First-principles data

CuHg2BSe4 [I-4] was studied in HSE06 hybrid DFT, where its computed E_gap equals 0.76 eV. the LaMg5Ga2 (130) surface [No. 71] was studied in r2SCAN+rVV10, where its surface energy per unit area equals 1.03 J/m2. Within r2SCAN meta-GGA, the CaCu3Mn2Ru2O12 (11-1) surface [No. 12] is found to have a surface energy per unit area of 1.36 J/m2. Within r2SCAN meta-GGA, Pd4AlSi [Pnma] is found to have a bulk elastic modulus of 161 GPa. Al2Te4O11 [No. 14] was studied in G0W0 from r2SCAN, where its computed G₀W₀ quasiparticle band gap equals 4.80 eV. the Nb6OsAl (210) surface [No. 200] was studied in r2SCAN meta-GGA, where its surface energy per unit area equals 2.61 J/m2. A neutral missing In atom in LaPd2In2 [No. 11] (In-rich) was studied in r2SCAN meta-GGA, where its defect formation energy equals 1.70 eV. the ε-Fe5Al8 (111) surface was studied in r2SCAN meta-GGA, where its surface energy per unit area equals 1.77 J/m2.